DFT results

Compound; System; Functional; Remark; Result
α-cristobalite SiO2(101) surface with 4.9 single silanol groups per nm²; "band of the skeletal bend at N bonded to two C, Hf and N (mixed with the skeletal bend at Hf bonded to two Cl, two N and two O; 2 modes per cell) at the reacting site after the step O-HfCl3* + Me2NNH2 → O-HfCl2(NHNMe2)* + HCl (earlier: HfCl4 binds at O-H and loses Cl as HCl), 1.6 nm² surface cell"; GGA-PBEsol; "not checked against measurements; the product may have lower forms; rough, from few k-points"; infrared band strength per cell, summed over the two in-plane axes 40 km/mol
Si(001)-(2×1):H surface (termination intact outside the sites involved); band of the Si-Cl stretch of Cl bonded to Si (2 modes per cell) at the reacting site after the step SiH2Cl2(g) → SiH2Cl* + Cl* (at the two atoms of one dimer (bare Si and bare Si)), 2.4 nm² surface cell; r2SCAN+rVV10; "not checked against measurements; the product may have lower forms"; absolute IR intensity A per cell (E-field perpendicular to the surface) 36 km/mol
(0001) face of beta-Si3N4 carrying 6.0 NH2 sites and 6.0 NH sites per nm²; band of the antisymmetric N-H stretch of weakly hydrogen-bonded NH2 bonded to Si (one mode per cell) at the reacting site after the step Ru(chd)(CO)3 → Ru(chd)(CO)2* + CO (chd = 1,3-cyclohexadiene), 1.5 nm² surface cell; rev-vdW-DF2; "not checked against measurements; the product may have lower forms"; absolute IR intensity A per cell (E-field perpendicular to the surface) 14 km/mol
bare Cu(110); "band of the rock of CH3 bonded to N (the 2nd highest in wavenumber of 4 such; one mode per cell) at the reacting site after the step SiMe3(NMe2) → SiMe3* + NMe2*, 1.1 nm² cell"; GGA-PBEsol; "not checked against measurements; the product may have lower forms"; absolute IR intensity A per cell (E-field perpendicular to the surface) 0.0 km/mol
amorphous InGaZnO4 surface with 6.9 OH groups per nm²; band of the O-H stretch of weakly hydrogen-bonded OH bonded to Ga (one mode per cell) at the reacting site before the step O-H* + O-SiH2(NHtBu)* → (O)2SiH2* + tBuNH2 (earlier: SiH2(NHtBu)2 binds at O-H and loses NHtBu as tBuNH2), 1.2 nm² surface cell; r2SCAN+rVV10; "not checked against measurements; one small patch, and a learned potential made the glass"; absolute IR intensity A per cell (E-field perpendicular to the surface) 17 km/mol
hydroxylated α-Al2O3(1-102) slab bearing 4.1 terminal and 4.1 bridged OH per square nanometer of surface; "band of the bend of OH bonded to three Al (the 2nd highest in wavenumber of 4 such; one mode per cell) at the reacting site after the step O-H* + SiMe3(NMe2) → O-SiMe3* + HNMe2, 1.2 nm² surface cell"; rev-vdW-DF2; "not checked against measurements; the product may have lower forms"; absolute IR intensity A per cell (E-field perpendicular to the surface) 0.1 km/mol
bare Mo(110) surface; "band of the antisymmetric N-C stretch of CH3 bonded to N (mixed with the rock of CH3 bonded to N; one mode per cell) at the reacting site before the step NMe2* → MeN=CH2* + H* (earlier: NMe2 is adsorbed alone), 1.1 nm² surface cell"; GGA-PBEsol; not checked against measurements; absolute IR intensity A per cell (E-field perpendicular to the surface) 0.0 km/mol
hydroxylated m-HfO2(-111) surface (OH coverage: 2.3 nm⁻² terminal, 2.3 nm⁻² bridging); "band of the C-C stretch of CH2 bonded to C and Si (mixed with the rock of CH3 bonded to C; wag of CH2 bonded to C and Si; the higher in wavenumber of 2 such; one mode per cell) at the reacting site after the step O-H* + Si(nPr)Cl3 → O-Si(nPr)Cl2* + HCl, 1.3 nm² surface cell"; rev-vdW-DF2; "not checked against measurements; the product may have lower forms"; absolute IR intensity A per cell (E-field perpendicular to the surface) 6.2 km/mol